Calculated properties

| Formula | Space group | Method | Remark | Directional harmonic mean hole mass ⟨1/m_h*⟩⁻¹ [m0] |
|---|---|---|---|---|
| SrSnSSe | Pmm2 | DFT (r2SCAN) | doubtful | 0.141 |
| Zr-Au-Ga compound ZrAuGa | F-43m | LMBJ | - | 0.294 |